DFT results

* TiRuNiAl (space group P4mm), (110) surface, 4.3 Å film: DFT-LDA (remark: doubtful: it includes the strain energy of another functional's geometry) specific surface energy 2.22 J/m²
* AlGa2P3 (space group P3m1), neutral Ga vacancy (site 2 of 2), 24-atom cell, from the pure elements: DFT (PBE) energy of formation 4.18 eV
* Cd3Th(0001) slab (space group P63/mmc), 4.9 Å film: DFT (PBEsol) (remark: doubtful) DOS near E_F (about ±0.2 eV) 1.320 states/eV per atom
* rock-salt hafnium nitride: DFT (PBE) Poisson's ratio ν_H in the Hill approximation 0.259, aggregate compressional wave velocity V_P 5.916 km s⁻¹, transverse wave speed c_T in a polycrystalline solid 3.375 km s⁻¹, Debye temperature from elastic wave velocities 491.7 K [experimental value: Poisson's ratio = 0.25 (cubic), Debye temperature = 421 K (B1, calorimetric, computed per mole of metal atoms only, low-temperature specific heat)]
* SnGe (space group R-3m), (11-20) surface, 8.6 Å film, hydrogen-capped: r2SCAN meta-GGA E_vac − E_VBM 4.62 eV
* STeW (space group P-6m2): rev-vdW-DF2 cell parameter a 3.339 Å, c 13.29 Å
* BaHfZn2 (space group P4/mmm): r2SCAN+SOC DOS near E_F (about ±0.4 eV) 0.540 states/eV per atom
* HfSSe (space group P3m1), two-dimensional (2D) nanosheet, 2 layers: PBE+D3(BJ) cleavage energy 0.43 J/m²
* HfZrO4 (space group Pmmn), (010) surface, 5.4 Å film: DFT (PBE) E_vac − E_VBM 4.83 eV
* Cr2SbTe(11-20) slab (space group P-6m2), 4.0 Å film: HSE06 hybrid DFT (remark: doubtful: this k-mesh is coarse for a metal) electron work function 4.86 eV
* In3Te4 (space group R-3m): DFT-LDA DOS near E_F (about ±0.2 eV) 0.224 states/eV per atom
* Hf2YZr (space group Pmm2): r2SCAN meta-GGA cell parameter a 3.298 Å, unit-cell edge length b 5.187 Å, c 5.764 Å
* Al3GaMgO8Zn (space group R3m): r2SCAN meta-GGA (remark: doubtful: it includes the strain energy of another functional's geometry) ΔH_mix relative to Zn2GaAl3O8 (R-3m) and Mg2GaAl3O8 (R-3m) -1.457 meV atom⁻¹
* GST124 (GeSb2Te4) (space group R3m), two-dimensional (2D) nanosheet, 1 layer: rev-vdW-DF2 cleavage energy 0.42 J/m²
* Al2NP(11-20) slab (space group R3m), 6.9 Å film: r2SCAN meta-GGA electron affinity 3.67 eV
* Be2CaGe2(1 0 0) slab (space group P4/nmm), 10.1 Å film: PBEsol+D3(BJ) (remark: doubtful: it includes the strain energy of another functional's geometry) specific surface energy 1.48 J/m²
* NiAs-type manganese selenide, Co incorporated on the Mn sublattice, 1 in 18: MACE-MPA-0 (machine-learned potential) substitution energy 0.85 eV
* Na6MnCl8 (space group Fm-3m), Mg substituting for Na, 16.7% Mg: DFT (PBE) cell parameter a 11.23 Å, doped-site bond distance d_avg, averaged over the 6 nearest neighbours 2.609 Å, relative variation of the volume per atom -2.400 %
* HfNi2Si2(1 0 0) slab (space group I4/mmm), 3.8 Å film: RPBE DOS near E_F (about ±0.2 eV) 0.567 states/eV per atom
* zirconia (ZrO2), (100) thin film, about 9 Å thick: DFT (PBE) cell parameter a 3.611 Å, unit-cell edge length b 5.266 Å, average nearest-neighbor distance 2.059 Å, thickness excluding van der Waals radii 7.372 Å
* Sn2GeSi3N8 (space group Pm): DFT (PBE) average distance d_avg from Si to the 4 nearest atoms 1.776 Å
* C3Si5 (space group Pm), Bi incorporated on the Si sublattice (site 4 of 5), 1 in 20: DFT (PBEsol) substitution energy 3.61 eV
* HfTiO4 (space group Pmc21): DFT (PBEsol) volume 18.3 A^3/atom
* Cs2O6S2Zn (space group R-3m): DFT (PBE) (remark: doubtful: it relaxed to a cell whose proportions differ from the given one's by over 8%) ΔE_f -1.46 eV atom⁻¹
* Ge2N3Na (space group Cmc21): DFT (PBE) computed smallest direct gap 2.447 eV
* Al3GaN6Sc2 (space group C2/m): DFT (PBEsol) directional harmonic mean hole mass ⟨1/m_h*⟩⁻¹ 0.516 m₀, modulus of rigidity (Hill average) 163.0 GPa, modulus of elasticity (Hill average) 397.0 GPa, ω_max(Γ) of the simulation cell 695.9 1/cm, ΔH_mix relative to ScAlN2 (R-3m) and GaAlN2 (R-3m) 5.501 meV atom⁻¹
* Cu8O2SSe (space group F-43m): DFT (PBEsol) volume 16.2 A^3/atom
* Ba2O9SrTi3 (space group Pmm2), neutral O vacancy (site 1 of 6), 30-atom cell, from the pure elements: optB88-vdW (remark: doubtful: it includes the strain energy of another functional's geometry) energy of formation 6.25 eV
* NbPO5 (space group P4/nmm): DFT (PBE) modulus of rigidity (Hill average) 49.16 GPa, modulus of elasticity (Hill average) 122.0 GPa, single-crystal elastic constant C11 276.2 GPa, single-crystal elastic constant C12 60.07 GPa, single-crystal elastic constant C13 40.70 GPa, single-crystal elastic constant C33 60.18 GPa
* As2CaPd2 (space group I4/mmm): DFT (PBEsol) DOS near E_F (about ±0.2 eV) 0.366 states/eV per atom
* GeSi3(11-20) slab (space group P3m1), 5.8 Å film, hydrogen-capped: DFT (PBEsol) excess energy per unit surface area vs. the bulk and free H2 molecules 0.219 J/m²
* BrMoTe4 (space group P-1), two-dimensional (2D) nanosheet, 2 layers: HSE06@PBE computed bandgap 1.40 eV